{"compound": "HfPt₃Pd₄ intermetallic", "space_group": "Immm", "system": "(010) surface, slab thickness = 4.0 Å", "method": "DFT-PBEsol", "remark": "doubtful", "density of states within about 0.2 eV of the Fermi level [states/eV per atom]": 1.058}
{"compound": "LaNb₂Al₄ intermetallic", "space_group": "I4/mmm", "system": "(100) surface, slab thickness = 7.0 Å", "method": "SG4", "density of states within about 0.2 eV of the Fermi level [states/eV per atom]": 0.811}